First-principles data

A (001) film of ScGe (about 10 Å thick, with Zr for the outermost Sc) was studied in r2SCAN, where its WF equals 3.52 eV.

Neutral He at an interstitial site in tetragonal Ba8Bi5Se (#82) (28-atom simulation cell, with respect to the elemental phases) was studied in r2SCAN, where its E_f equals 0.52 eV.